First-principles data

Calculations on WMo (Cmmm) (at p = 6 GPa) with PBE (remark: doubtful: it includes the strain energy of another functional's geometry) yield an enthalpy difference with respect to the CuPt-type structure of -418.7 meV/atom.